Computed values

CHCN adsorbed on the Al/Cu-terminated (101) surface of θ-CuAl2; optB88-vdW//rev-vdW-DF2 (remark: the same calculation in rev-vdW-DF2 missed its lab check); formation energy (gas-phase references: CH4, NH3, H2) 2.88 eV
interstitial O near the interface of SiO2 on the polar faces of GaN, 3.0 Å into the GaN from interface 1, the Ga face, (0001), of GaN against SiO2, bonded to 4 Ga at charge +2, bonded to 3 Ga + 1 N at charge 0, Fermi level at the VBM of GaN, against O2 molecules; HSE06 hybrid DFT (remark: one site in one model; not checked against measurements); E_f (q = 0) 1.49 eV
Al(C2H5) on the Al-terminated (10-11) surface of Ni2Al3; optB88-vdW//rev-vdW-DF2 (remark: the same calculation in rev-vdW-DF2 missed its lab check); formation energy E_f with respect to solid aluminum and gaseous CH4 and H2 0.54 eV
CH2/Ir(111) with 1.9 EtCp nm⁻² preadsorbed, in-plane cell area 1.61 nm²; RPBE//rev-vdW-DF2 (remark: the same calculation in rev-vdW-DF2 missed its lab check on clean surfaces; an adsorbed state may be short-lived); E_form using CH4 gas and H2 gas as references 1.15 eV
C_i near the SiO2/Si3N4 interface, 1.3 Å into the amorphous SiO2 from interface 2, bonded to 1 N + 1 O + 1 Si at charge +2, bonded to 1 O + 2 Si at charge -2, Fermi level at the VBM of amorphous Si3N4, against graphite; r2SCAN meta-GGA (remark: one site in one model; not checked against measurements); E_f (q = -1) 4.55 eV; E_f (q = -2) 7.68 eV
SiH3 at Ni-terminated Ni2Si(100) (δ phase, b < a < c axis convention) precovered by 13.4 Si per nm², in-plane cell area 1.05 nm²; rev-vdW-DF2 (remark: this method missed its lab check on clean surfaces; the surface itself rearranges); E_form using SiH4 gas and H2 gas as references -0.90 eV; adsorption energy penalty vs. the clean surface (positive = weaker binding) 0.97 eV
O interstitial near the amorphous HfO2/amorphous SiO2 interface, 2.1 Å into the amorphous HfO2 from interface 2, bonded to 1 Hf + 1 Si at charge 0, bonded to 2 Hf + 1 Si at charge -2, Fermi level at the VBM of amorphous HfO2, against O2 molecules; r2SCAN meta-GGA (remark: one site in one model; its depth differs with its charge; not checked against measurements); E_f (q = -1) 1.56 eV; E_f (q = -2) 2.49 eV
O_i near SiO2/4H-SiC on the polar (0001) and (0001̄) faces (model 3), 0.3 Å into the 4H-SiC from interface 1, the Si face, (0001), of 4H-SiC against SiO2, bonded to 2 Si at charge 0, bonded to 2 Si at charge -2, Fermi level at the VBM of 4H-SiC, against O2 molecules; HISS (remark: one site in one model; the defect moves or rebonds away from this site; not checked against measurements); E_f (q = 0) 0.78 eV
CHCHCCCHCHCCH adsorbed on the Rh(100) surface; RPBE//rev-vdW-DF2 (remark: the same calculation in rev-vdW-DF2 missed its lab check); E_form using CH4 gas and H2 gas as references 9.87 eV
CH2C(O)CHCO adsorbed on the Pt(111) surface; r2SCAN+rVV10//rev-vdW-DF2 (remark: the same calculation in rev-vdW-DF2 missed its lab check); formation energy (gas-phase references: CH4, H2O, H2) 5.07 eV
SiH3SiH2SiH2 on CH3CH(CH3)O-covered C54 TiSi2(111) (Si-terminated, initially 4.4 CH3CH(CH3)O/nm²), in-plane cell area 1.36 nm²; RPBE//rev-vdW-DF2 (remark: the same calculation in rev-vdW-DF2 missed its lab check on clean surfaces; the surface itself rearranges; the layer rearranges into a higher form than its reference, and a lower one may exist; the layer has a lower arrangement that the search missed; the search may have missed a lower arrangement of the layer); E_form using SiH4 gas and H2 gas as references 2.22 eV; adsorption energy penalty vs. the clean surface (positive = weaker binding) 1.79 eV
CH2OH* on CH2CHCHCH2-precovered Mo(110), 1.8 CH2CHCHCH2 nm⁻², in-plane cell area 1.12 nm²; rev-vdW-DF2 (remark: this method missed its lab check on clean surfaces; the layer has a lower arrangement that the search missed); formation energy (gas-phase references: CH4, H2O, H2) 0.54 eV; adsorption energy penalty vs. the clean surface (positive = weaker binding) 0.06 eV